At the DFT (r2SCAN) level, a Ta vacancy in a stack of amorphous HfO2 between TaN(001) electrodes with 4.8 more O per nm² (in the electrode's outer plane at interface 1, at a site bonded to 5 N + 1 O, 8.0×10¹³ per cm²) (remark: one site in one model) shows a shortest cross-vacancy distance d_O–N of 2.64 Å.